DFT results

Na2PdH6 (#225) by DFT-r2SCAN (remark: without LO-TO splitting) → highest optical phonon frequency at Γ 2006 cm^-1
LaNiRuSi2 (#119) by DFT-r2SCAN → ρ0 × λ (∥ c) 10.39 10⁻¹⁶ Ω m²
Li3PSe4 (P-43m) by SevenNet-0 (machine-learned potential) → lowest Γ-point phonon frequency excluding acoustic modes (imaginary reported as negative) 48.39 cm^-1
TiPdCuIn (#216) by PET-OMat-S (machine-learned potential) → GH 32.05 GPa, Hill-averaged Young's modulus 88.68 GPa, single-crystal elastic constant C11 139.0 GPa, single-crystal elastic constant C12 120.6 GPa, single-crystal elastic constant C44 68.80 GPa, Poisson's ratio (Hill) 0.383
ordered Sn0.5Si0.5O2 (#65) by DFT (LDA) → calculated Eg 2.15 eV
MnRhPtGa (#216), cell parameters taken from MnRhPtAl by rSCAN → near-Fermi-level density of states (DOS, window half-width ≈ 0.2 eV) 0.300 states/eV per atom, average Fermi velocity 6.594 10⁵ m/s, spin polarization near the Fermi level 33.35 %, largest atomic spin magnetic moment 3.953 μB
BaScCu2Ge2 (#164), cell parameters taken from BaYCu2Ge2 by DFT-PBEsol → near-Fermi-level density of states (DOS, window half-width ≈ 0.2 eV) 0.436 states/eV per atom, polarization-averaged intraband plasma energy 3.141 eV, basal-plane Drude plasma energy ħω_p 3.440 eV, intraband plasma energy for polarisation parallel to the c axis 2.435 eV, (ρλ)_avg over directions 23.25 10⁻¹⁶ Ω m², basal-plane ρλ 20.54 10⁻¹⁶ Ω m²
In2PbBr6 (R3) by DFT (LDA) → single-crystal elastic constant C13 5.92 GPa, single-crystal elastic constant C33 22.35 GPa, single-crystal elastic constant C44 5.39 GPa, Poisson's ratio (Hill) 0.291
Rb2AsCl5 (#107), cell parameters taken from Rb2AsBr5 by MGGAC → calculated smallest valence-to-conduction band gap at the same k-point 4.110 eV
PdNi2Sn4 (#166), at 16 GPa by DFT-r2SCAN (remark: without LO-TO splitting) → highest optical phonon frequency at Γ 270 cm^-1
Mg2GeSe4 (#121) by DFT-PBEsol → average volume per atom 27.1 Å^3/atom
Hf4ZnCu (#123) by DFT-PBEsol → bulk modulus K 124 GPa
K2CdSnS3Se (#8) by DFT-HSE06 → calculated smallest valence-to-conduction band gap at the same k-point 2.453 eV
fergusonite LuNbO4 (C2/c) by DFT-HSE06 (remark: doubtful: it includes the strain energy of another functional's geometry) → ΔEf -3.26 eV per atom
Mg2Pt3Si (R-3m) by DFT-PBEsol → average volume per atom 15.9 Å^3/atom
Tl2CdSnTe3Se (#8) by WC (remark: doubtful: it includes the strain energy of another functional's geometry) → ΔEf -0.23 eV per atom